First-principles data

the reaction Mo(CH2CHCH2)Cp(CO)2* + O* → Mo(CH2CHCH)Cp(CO)2* + OH* on Mo(110) precovered with 4.6 O per nm² (1.75 nm² cell) was studied in rev-vdW-DF2 (remark: this method missed its lab check on clean surfaces' barriers; the clean surface's cell may differ in width; it binds differently on the clean surface), where its ΔE_TS relative to the clean surface (gas-phase reference for both) equals 0.45 eV.
Within LC-ωPBE-D3(BJ)/SMD//B3LYP-D4, HCl-induced splitting of Ti(OH)3-OTi(OH)3 (TiO2 model cluster) at its Ti–O bond under aqueous conditions (extra explicit H2O: 3, etchant: 1 mol/L, preassociated, pathway: metal binds incoming ligand first) (remark: this method missed its lab check; the change with temperature is unreliable; the metal has fewer neighbors than in many solids, so may react far more easily than its film; the metal may hold too few waters; ωB97M-V's barriers on metals are below measured ones; forms with a further bridge, which can be much lower, were left out) is found to have a log₁₀(k_TST/s⁻¹) per bond (80 °C, [preassociated etchant] = 1 M) of 7.0.
Within rev-vdW-DF2//r2SCAN+rVV10, the reaction HBr(g) → HBr(surface, split or whole) on initially clean Cu2O(111) with 0.8 adsorbed HBr molecules per nm² (1.24 nm² surface cell) (remark: not checked against measurements; a rebuilt layer, which a real surface needn't reach; its electronic state is in doubt) is found to have a mean energy of reaction for building up this coverage from zero of -2.36 eV.
A C_i-H_i pair in diamond (C) (charge 0, Cs symmetry, local vibrational mode: the 2nd highest of 7, shared by the defect's C and H) was studied in RPBE at r2SCAN's lattice, where its wave number within the harmonic approximation equals 1849 cm^-1.
The recoil ejection of Si from the surface of H-terminated Si(111) (one H per surface Si) after addition of 2.6 HCl per nm² (kick along the outward normal to the Si atom and not to its ligands, which has 1 Si-Si and 3 Si-Cl bonds to the surface or its ligands and lies 0.82 Å below the highest atom, 1.15 nm² cell at 0 K) was studied in r2SCAN meta-GGA, where its length of its Si-Si bond to the surface or its ligands (before the kick) equals 2.34 Å, its mean length of its Si-Cl bonds to the surface or its ligands (before the kick) equals 2.05 Å and its pre-recoil average Bader net charge of the chlorine atoms bonded to it equals -0.73 e.
Dissolved Ga in Ni3Si (space group Pm-3m) (rich limits set by the pure elements or spontaneous vacancies, ignoring other compounds) was studied in r2SCAN meta-GGA (remark: this method missed its lab check; this route is in doubt), where its activation energy for Ni-vacancy-mediated diffusion at equilibrium under Ni-rich conditions, referenced to the most stable site equals 3.75 eV and its Q (V_Ni mechanism, equilibrium, Si-rich, from the most stable site) equals 1.88 eV.
The recoil ejection of O from the surface of bare anatase TiO2(001) (momentum imparted along the outward normal to O lying 0.01 Å below the uppermost atom and held to the surface by 2 O-Ti bonds, 1.28 nm² surface cell at 0 K) was studied in r2SCAN molecular dynamics (remark: not checked against measurements), where its outward E_kin of O after escape (estimate for 10.17 eV recoil) equals 0.29 eV and its outward E_kin of O after escape (estimate for 12.44 eV recoil) equals 2.93 eV.
Within B2GP-PLYP-D3(BJ)//ωB97X-D3(BJ), the gas-phase dissociative electron attachment e⁻ + ZrCl3(dmae) → ZrCl3⁻ + dmae (dmae: 2-dimethylaminoethoxo) (remark: not checked against measurements; a ground state's spin is unsure; spin-contaminated) is found to have a thermodynamic threshold energy at 0 K of 4.58 eV.
Within transition-state theory with Eckart tunneling on ωB97M-V//ωB97X-D3(BJ), the reaction VOCl3(g) + SiH2Cl2(g) → VO(SiHCl2)Cl2(g) + HCl(g) (remark: not checked against measurements) is found to have a base-10 logarithm of the high-pressure-limit probability of reaction per collision at 100 °C of -27.0, a base-10 logarithm of the high-pressure-limit probability of reaction per collision at 200 °C of -22.4, a base-10 logarithm of the high-pressure-limit probability of reaction per collision at 300 °C of -19.3 and a base-10 logarithm of the high-pressure-limit probability of reaction per collision at 400 °C of -17.2.
An O atom (bonded to 1 In and 3 Zn; 3.75 Å from the defect) at an O vacancy (charge +2; the missing O was bonded to 1 In and 3 Zn; nearest metals Zn at 2.5 Å, In at 2.8 Å, Zn at 2.9 Å, Zn at 3.0 Å and Zn at 3.1 Å) in amorphous In-Zn oxide (In:Zn = 1:2) was studied in r2SCAN meta-GGA (remark: not checked against measurements; a learned potential made the glass; without the cell's charged background, about 0.2 eV higher per unit of positive charge; with the core hole its sign may differ), where its initial-state O 1s core-level binding energy shift relative to the O average in the defect-free film equals -0.06 eV and its initial-state oxygen 1s core-electron binding energy minus that of the same atom without the defect equals -0.07 eV.
the reaction Ni(Me-amd)2(g) + 8 N2O(g) → Ni(s) + 4 CO2(g) + 4 HCN(g) + 7 H2(g) + 8 N2(g) (Me-amd: N,N'-dimethylacetamidinate) was studied in rev-vdW-DF2 (remark: this method missed its lab check, putting depositions too far uphill), where its reaction energy from total electronic energies equals -11.28 eV, its reaction free energy at 200 °C with each gas at 1 bar equals -22.50 eV, its reaction free energy at 300 °C with each gas at 1 bar equals -24.42 eV and its reaction free energy at 400 °C with each gas at 1 bar equals -26.36 eV.
the reaction WOF4(g) + SiH2Cl2(g) → WO(SiHCl2)F3(g) + HF(g) was studied in CCSD(T)//ωB97X-D3(BJ) (ωB97X-V for some structures) (remark: not checked against measurements; its basis overbinds saddles with such heavy atoms, so the barrier is probably too low), where its activation enthalpy at 298 K relative to the separated reactants on the singlet surface equals 204.3 kJ/mol.